Simulation summary

Calculations on orthorhombic Sn₃InAg₂ [Fmm2] with DFT (r2SCAN) yield a calculated bandgap energy of 0.00 eV.
With AM05, we obtain for LiCa2AgBr6 [R3] a calculated bandgap energy of 3.24 eV.